According to r2SCAN ΔSCF, Mg on Sc's site next to Mg on Sc's site in cubic Sc2O3 (space group Ia-3) (charge 0, on the Sc site with 6 O at 2.08 to 2.16 Å and the Sc site with 6 O at 2.12 Å, atom: Mg with 6 O at 2.07 to 2.34 Å, part of the defect) (remark: such values missed their lab check, which had only other elements; the frozen core may make Mg's shifts 10 to 20% too large) has a Mg 2p BE shift referenced to the magnesium-on-scandium defect with charge -1 of 0.33 eV, an initial-state Mg 2p binding-energy shift with respect to the Mg_Sc defect with charge -1 of 0.33 eV and a final-state contribution to the Mg 2p core-level shift relative to Mg on the Sc site in charge state -1 of 0.00 eV. At the PBEsol ΔSCF on r2SCAN geometries level, the magnesium–silicon complex (Mg_Si–Si_N) in β-Si3N4 (space group P63/m) (charge +3, on the N site with 3 Si at 1.73 to 1.74 Å, atom: Mg with 6 N at 2.24 to 2.82 Å and 2 Si at 2.89 Å, part of the defect) (remark: such values missed their lab check, which had only other elements; the frozen core may make Mg's shifts 10 to 20% too large) shows a Mg 2p BE shift referenced to the magnesium-on-silicon defect with charge -2 of 6.85 eV. At the HSE06 ΔSCF on r2SCAN geometries level, the arsenic–magnesium complex (As_C–Mg_C) in diamond (C) (charge +1, atom: Mg with 9 C at 1.84 to 2.11 Å and 1 As at 2.21 Å, part of the defect) (remark: such values missed their lab check, which had only other elements; one k-point can split like atoms by about 0.3 eV; the frozen core may make Mg's shifts 10 to 20% too large) shows a Mg 2p BE shift referenced to the magnesium-on-carbon defect with charge -2 of 6.08 eV.